Compound	Case	Method	Remark	Mean bond distance of the stretching bonds [Å]	Bond-projected interatomic force constant in Cartesian coordinates [eV/Å²]
amorphous SiO2 with 4.1 OH/nm²	band of the Si-O stretch of OH bonded to Si (the lower in wavenumber of 2 such; one mode per cell) at the reacting site before the step O-H* + O-SiH3* → (O)2SiH2* + H2 (earlier: SiH3(NiPr2) binds at O-H and loses NiPr2 as HNiPr2), 1.5 nm² supercell	r2SCAN+rVV10	one small patch, and a learned potential made the glass	1.629	26.0